Formula; System; Functional; Remark; Shortest Co–Co bond [Å]; Longest Co–Co bond [Å]; Substrate–adsorbate bond distance d(Co–Cl) [Å]
adsorbate-free Co(0001); "surface Co atom (bonded to 9 Co, and to Cl of the adsorbate; level with the adsorbate-free surface's top heavy atom; one of 8 alike) beside reacted InCl3 (split into In (on Co) and 3 × Cl (on Co)), adsorbed at an areal density of 1.19/nm²"; r²SCAN+rVV10; other products may be lower; 2.41; 2.52; 2.35